DFT results

## N on O's site with added H near the interface of amorphous Al2O3 on amorphous InGaZnO4, 2.7 Å into the amorphous InGaZnO4 from interface 2
DFT (r2SCAN) results
remark: one site in one model; the defect moves or rebonds away from this site; an unsure charge correction; the passivant doesn't stay bonded at the defect; includes a wider rearrangement of the stack; its depth differs with its charge; not checked against measurements
binding energy of H relative to interstitial H at 4.7 Å into the amorphous InGaZnO₄, positive for bound, E_F at the a-InGaZnO₄ midgap: -0.96 eV